DFT (r2SCAN) predicts that MgZn4O5 (I4/m) (remark: doubtful) has a hole mass (harmonic mean over directions) of 0.972 m_e.
Stillinger-Weber (force field) gives CdHg$_3$ZnSe$_5$ (Imm2) (external pressure of 2 GPa) a volume of 26.0 Å³/atom.